RbCdZrF7 [Cmcm] by r²SCAN => occupation n_4p per Rb atom 6.0, Rb 4p-band center vs. VBM (occupied states) -6.98 eV, occupation n_4d per Cd atom 9.9, Cd 4d-band center vs. VBM (occupied states) -4.53 eV, occupation n_4d per Zr atom 1.5, Zr 4d-band center vs. VBM (occupied states) -2.88 eV
orthorhombic TiIr₆Ga₅ [Immm] by r²SCAN => occupation n_3d per Ti atom 2.7, centroid of the occupied Ti 3d PDOS (EF = 0) -3.39 eV, occupation n_5d per Ir atom 8.1, centroid of the occupied Ir 5d PDOS (EF = 0) -3.33 eV, occupation n_4s per Ga atom 1.0, centroid of the occupied Ga 4s PDOS (EF = 0) -8.40 eV
cubic LiRuGa₂ [Fm3̄m] by r²SCAN => occupation n_4d per Ru atom 7.6, centroid of the occupied Ru 4d PDOS (EF = 0) -2.23 eV, occupation n_4s per Ga atom 1.1, centroid of the occupied Ga 4s PDOS (EF = 0) -7.26 eV, occupation n_4p per Ga atom 2.1, centroid of the occupied Ga 4p PDOS (EF = 0) -3.80 eV
hexagonal LuGaO₃ [P6₃cm] by r²SCAN => occupation n_4p per Ga atom 0.7, Ga 4p-band center vs. VBM (occupied states) -3.49 eV, occupation n_2p per O atom 4.9, O 2p-band center vs. VBM (occupied states) -2.17 eV
orthorhombic HfTiSb [Pnma] by r²SCAN => occupation n_5d per Hf atom 3.3, centroid of the occupied Hf 5d PDOS (EF = 0) -2.21 eV, occupation n_3d per Ti atom 3.0, centroid of the occupied Ti 3d PDOS (EF = 0) -1.42 eV, occupation n_5s per Sb atom 1.4, centroid of the occupied Sb 5s PDOS (EF = 0) -10.68 eV
hexagonal UPdIn [P6̄2m] by r²SCAN => occupation n_6d per U atom 2.5, centroid of the occupied U 6d PDOS (EF = 0) -2.52 eV, occupation n_5f per U atom 3.0, centroid of the occupied U 5f PDOS (EF = 0) -0.53 eV, occupation n_4d per Pd atom 9.1, centroid of the occupied Pd 4d PDOS (EF = 0) -3.67 eV
monoclinic Cs₂LaPu₃O₁₂ [C2/m] by r2SCAN+U => occupation n_5p per Cs atom 5.9, Cs 5p-band center vs. VBM (occupied states) -6.82 eV, occupation n_5d per La atom 1.0, La 5d-band center vs. VBM (occupied states) -2.97 eV, occupation n_4f per La atom 0.2, La 4f-band center vs. VBM (occupied states) -1.78 eV
monoclinic CuGaGe₁₃Si₁₇ [Pm] by r²SCAN => occupation n_4s per Ge atom 1.3, centroid of the occupied Ge 4s PDOS (EF = 0) -9.20 eV, occupation n_4p per Ge atom 2.7, centroid of the occupied Ge 4p PDOS (EF = 0) -3.58 eV, occupation n_3p per Si atom 2.8, centroid of the occupied Si 3p PDOS (EF = 0) -3.69 eV
hexagonal YScPd₄Ga₂ [P6̄m2] by r²SCAN => occupation n_4s per Ga atom 1.2, centroid of the occupied Ga 4s PDOS (EF = 0) -6.76 eV, occupation n_4p per Ga atom 2.3, centroid of the occupied Ga 4p PDOS (EF = 0) -3.05 eV
tetragonal WCrPt₁₄ [P4/mmm] by r²SCAN => occupation n_5d per W atom 4.7, centroid of the occupied W 5d PDOS (EF = 0) -4.00 eV, occupation n_3d per Cr atom 4.9, centroid of the occupied Cr 3d PDOS (EF = 0) -2.12 eV, occupation n_5d per Pt atom 8.9, centroid of the occupied Pt 5d PDOS (EF = 0) -3.57 eV
YSc2MgRh4 [R-3m] by r²SCAN => occupation n_4d per Y atom 2.2, centroid of the occupied Y 4d PDOS (EF = 0) -2.77 eV, occupation n_3d per Sc atom 1.7, centroid of the occupied Sc 3d PDOS (EF = 0) -2.48 eV, occupation n_4d per Rh atom 8.5, centroid of the occupied Rh 4d PDOS (EF = 0) -2.51 eV
orthorhombic Na₅TlO₄ [Pbca] by r²SCAN => occupation n_6s per Tl atom 1.0, Tl 6s-band center vs. VBM (occupied states) -4.88 eV, occupation n_6p per Tl atom 0.9, Tl 6p-band center vs. VBM (occupied states) -1.68 eV, occupation n_2p per O atom 5.2, O 2p-band center vs. VBM (occupied states) -0.77 eV